Simulation summary

We ran PBEsol on MgSn3 (Cmmm) (remark: doubtful: the k-mesh, or the interpolation on it, may be too coarse) and found that its electronic density of states near the Fermi level (within about 0.2 eV) is 0.504 states/eV per atom and its avg. Fermi velocity v_F is 9.009 10⁵ m/s.